Calculated properties

crystal & case & theory & remark & k$_{stretch}$(H–In) for the 2 nearest In neighbouring H or its starting site [eV/Å²] & radial force constant for the 3rd to 4th shortest H–In contacts (counting In atoms neighbouring H or its unrelaxed site) [eV/Å²] \\
\hline
InAs & hydrogen-for-arsenic substitution (H$_\text{As}$), charge-neutral defect, H relaxed from the lattice site to an interstitial-like position next to a vacancy & r2SCAN & the host's gap nearly or wholly closes in this functional & 1.0 & 0.1 \\